r²SCAN+D4 predicts that Hg₃AsSe₄I (P6₃mc, no. 186) has a crystallographic density Dx of 6.47 g/cm³.